First-principles data

Ba2PtIn2 in C2/m by r²SCAN (remark: metallic, and in good metals electrons carry most of the heat) -> B/G ratio 2.57, longitudinal wave speed c_L 2.65 km/s, shear wave velocity 1.34 km/s, Debye velocity 1.50 km/s, characteristic Debye temperature Θ 140 K, κ_ph,min 0.29 W/(m·K)
K2CeMnO4 in P2/m by r²SCAN+U -> B/G ratio 2.12, longitudinal wave speed c_L 5.50 km/s, shear wave velocity 2.96 km/s, Debye velocity 3.30 km/s, characteristic Debye temperature Θ 394 K, κ_ph,min 1.0 W/(m·K)